compound & system & functional & remark & result \\
\hline
non-crystalline InGaZnO4 formed by cooling at 270 kelvin per picosecond & O atom (bonded to 2 Ga and 1 Zn; 3.69 Å from the defect) at interstitial H (charge -1; as a hydroxyl; nearest metals Ga at 2.5 Å, In at 2.7 Å, Zn at 3.0 Å, In at 3.4 Å and In at 3.5 Å) & HSE06 on r²SCAN geometries & such values missed their lab check; a learned potential made the glass; it may ionize in a larger cell; metals trap two of the electrons, and in HSE06 such forms are almost never as stable as charge +1 & quadrupole coupling C_Q of ¹⁷O 4.72 MHz \\
bare Si(100) slab with p(2×2) dimer buckling & O atom (in OH; bonded to H, and to Si of the surface; one of 2 alike) of reacted H2O2 (split into 2 × OH (on Si)), adsorption density 0.85 nm⁻² & HSE06 ΔSCF on r²SCAN+rVV10 geometries & other products may be lower & core-level O 1s binding energy (from the vacuum level of the adsorbate-free surface, calibrated to one measured line) 536.99 eV \\